Calculated properties

Q: What does DFT-PBEsol give for FeNiP [P-62m]?
A: The magnetization M is 0.39 Bohr magnetons per atom.

Q: What does DFT-r2SCAN give for FeNi4In5 [P4/mmm] (remark: doubtful)?
A: The magnetization M is 0.26 Bohr magnetons per atom.

Q: What does LDA+U give for CsInVCl6 [P312] (AFM ↑↑↓↓)?
A: The magnetization M is 0.00 Bohr magnetons per atom.

Q: What does DFT-PBEsol give for Ca2CoPt3 [R-3m] (remark: not the ground state)?
A: The magnetization M is 0.27 Bohr magnetons per atom.

Q: What does DFT-PBEsol give for MoPt3 [Pm-3m] (-0.75% biaxial strain in the (001) plane)?
A: The magnetization M is 0.40 Bohr magnetons per atom.

Q: What does DFT-r2SCAN give for Fe2Ni9As [P4/mmm]?
A: The magnetization M is 0.98 Bohr magnetons per atom.

Task: estimate the WC result for Fe6TlGe [P4/mmm].
Answer: magnetization M 1.72 Bohr magnetons per atom

Q: What does WC give for TiFeNiZn [F-43m] (in the TiFeNiAl lattice) (remark: doubtful)?
A: The magnetization M is 0.00 Bohr magnetons per atom.

Task: estimate the DFT-PBEsol result for Rb2FeSe2O6 [R-3m].
Answer: magnetization M 0.36 Bohr magnetons per atom

Q: What does PBEsol+SOC give for Co4Si [I4/m] (antiferromagnetic order between adjacent (001) planes)?
A: The magnetization M is 0.00 Bohr magnetons per atom.

Task: estimate the DFT-PBEsol result for SrNi2O6 [P-31m] (in the SrPt2O6 lattice).
Answer: magnetization M 0.22 Bohr magnetons per atom

Q: What does rev-vdW-DF2 give for MnGeO2 [Cmc2_1]?
A: The magnetization M is 0.00 Bohr magnetons per atom.

Q: What does WC give for CrRh6Ag [P4/mmm]?
A: The magnetization M is 0.06 Bohr magnetons per atom.

Task: estimate the DFT-r2SCAN result for orthorhombic CaVO3 [Pnma].
Answer: magnetization M 0.20 Bohr magnetons per atom

Q: What does DFT-PBEsol give for Fe5Co2Ni [P4/mmm]?
A: The magnetization M is 2.17 Bohr magnetons per atom.

Q: What does HISS give for IrMn [P4/mmm] (under biaxial strain of +1.5% in the (001) plane, other dimensions fixed)?
A: The magnetization M is 0.20 Bohr magnetons per atom.

Task: estimate the DFT (LDA) result for HfFe2Al [Fm-3m] (+2% strain applied along the [110] axis) (remark: doubtful: the smearing may have much effect on the result).
Answer: magnetization M 0.17 Bohr magnetons per atom

Q: What does DFT-PBEsol give for β-dicobalt diphosphate (120-degree spiral spin configuration)?
A: The magnetization M is 0.00 Bohr magnetons per atom.

Q: What does DFT-HSE06 give for Nb6Fe7 [R-3m]?
A: The magnetization M is 1.25 Bohr magnetons per atom.

Task: estimate the DFT-r2SCAN result for La6IrO12 [R-3] (+2% biaxial strain in the (0001) plane).
Answer: magnetization M 0.16 Bohr magnetons per atom

Task: estimate the DFT-HSE06 result for TiMnO3 [R3c] (at 10 GPa).
Answer: magnetization M 0.00 Bohr magnetons per atom

Task: estimate the DFT-HSE06 result for neptunium(IV) chloride (NpCl4) [I4_1/amd].
Answer: magnetization M 0.60 Bohr magnetons per atom

Task: estimate the SCAN+rVV10 result for PuI3 [P63/m].
Answer: magnetization M 1.25 Bohr magnetons per atom

Task: estimate the DFT-HSE06 result for Sc3Co2Zn [P4/mmm] (antiferromagnetic order between adjacent (110) planes).
Answer: magnetization M 0.00 Bohr magnetons per atom